DFT results

pristine Ru(0001), RuO4 adsorbed on a full inhibitor layer of trimethylamine (bound by NMe3 → C3H8N* + ½ H2; 3.2 per nm²), less one molecule per cell,, cell footprint 1.57 nm² by r2SCAN+rVV10 → shortest distance from the molecule's O to the surface's Ru 1.92 Å, height of the precursor's Ru above the undisturbed layer's top heavy atom -0.3 Å, net Bader charge of the adsorbed molecule -1.98 e